## Mn2Fe3Pt3 (Pmm2, no. 25)
LDA results
remark: doubtful
average volume per atom: 12 A^3/atom